First-principles data

r2SCAN+SOC gives an Ir2In3(0001) slab in #164 (slab thickness = 11.0 Å) a surface energy of 1.12 J/m².
DFT-PBEsol predicts that the (11-20) surface of Sc2BiS in R-3m (3.8 Å film) has a surface energy of 0.85 J/m².